First-principles data

trigonal ordered MgS0.5Se0.5 (P3m1)
functional: DFT-r2SCAN
cell volume per atom: 24.3 Å^3/atom

C3S8 (P-1), at 6 GPa
functional: PET-OMat-S+D3(BJ) (machine-learned potential)
wavenumber of the lowest-lying optical phonon at the Brillouin zone centre (negative if imaginary): 54.00 1/cm

ZrTiPd2Si4 (Pm), +1.5% biaxial strain in the (001) plane
functional: DFT-r2SCAN
d_max from Ti to its first coordination shell: 2.897 Å
lattice strain perpendicular to the (001) planes: -2.476 %

rhombohedral ordered Cd0.8Hg0.2S (R-3m)
functional: DFT-r2SCAN
ΔHf: -0.57 eV per atom

CS2 (Pnma), at 2 GPa
functional: r2SCAN+D3(BJ)
cell volume per atom: 21.9 Å^3/atom

tetragonal Ca2AuGaSe4 (I-42m)
functional: DFT-HSE06
theoretical smallest valence-to-conduction band gap at the same k-point: 1.914 eV

C3Si7 (Cm), +2.4% biaxial strain in the (001) plane
functional: DFT-r2SCAN
unit cell dimension a: 11.70 Å
lattice parameter b: 3.379 Å
c-axis length: 8.330 Å
ρ_calc: 2.745 g cm⁻³
nearest-neighbor distance averaged over all atoms: 2.009 Å
shortest bond length from C to its first coordination sphere: 1.897 Å

tetragonal SrHfO3
functional: DFT-PBEsol
cell volume per atom: 13.4 Å^3/atom

tetragonal Mn4Pt4Ni (I4/mmm)
functional: DFT-HSE06
remark: not the ground state; doubtful: it includes the strain energy of another functional's geometry
ΔHf: -0.42 eV per atom

LaAu2ScO4 (C2/m)
functional: DFT-HSE06
theoretical smallest valence-to-conduction band gap at the same k-point: 3.381 eV

Ga2Zn2O5 (P-3m1)
functional: evGW0@r2SCAN
theoretical smallest valence-to-conduction band gap at the same k-point: 3.817 eV

monoclinic GaLuO3 (P2/m)
functional: SCAN0
theoretical band gap Eg: 4.32 eV